Simulation summary

Cs<sub>2</sub>CuAuCl<sub>6</sub> (I4/mmm, #139); SOGGA11; enthalpy of formation -1.05 eV atom⁻¹